Calculated properties

When Cd4MnS4Se (100) (space group I-4) (18.3 Å thick film) is calculated with HISS, the largest spin moment on one atom is 4.540 μB.
When the (11-20) surface of KPtF6 (space group R-3m) (7.6 Å film) is calculated with SOGGA (remark: doubtful: it includes the strain energy of another functional's geometry), the surface energy is 0.08 J/m².
We ran SCAN on the (11-20) surface of Mg2SeTe (space group R-3m) (6.0 Å film) and found that its electron affinity is 4.32 eV.
We ran r²SCAN on an iron dopant on a ruthenium site in La3Ru (space group Pnma) (1 in every 8 substituted) and found that its substitution energy is 1.68 eV.